First-principles data

r2SCAN+rVV10 gives H0.38Si0.34N0.28 glass (ρ = 1.779 g/cm³) (remark: a learned potential made the glass) a specific heat capacity in the harmonic approximation at 100 K of 0.271 J/g·K, a specific heat capacity in the harmonic approximation at 150 K of 0.436 J/g·K, a specific heat capacity in the harmonic approximation at 200 K of 0.594 J/g·K, a specific heat capacity in the harmonic approximation at 250 K of 0.742 J/g·K, a specific heat capacity in the harmonic approximation at 300 K of 0.873 J/g·K and a specific heat capacity in the harmonic approximation at 400 K of 1.08 J/g·K.

r2SCAN+rVV10 gives Al0.8Si0.14Zr0.06O1.6 glass (remark: a learned potential made the glass) a specific heat capacity in the harmonic approximation at 100 K of 0.217 J/g·K, a specific heat capacity in the harmonic approximation at 150 K of 0.380 J/g·K, a specific heat capacity in the harmonic approximation at 200 K of 0.523 J/g·K, a specific heat capacity in the harmonic approximation at 250 K of 0.642 J/g·K, a specific heat capacity in the harmonic approximation at 300 K of 0.736 J/g·K and a specific heat capacity in the harmonic approximation at 400 K of 0.868 J/g·K.